Simulation summary

r2SCAN predicts that the rhombohedral MgPbO₃(11-20) surface in R3c has a surface energy of 1.31 J/m².
r2SCAN gives the (110) surface of Sm3GaO6 in Cmc21 a surface energy of 1.09 J/m².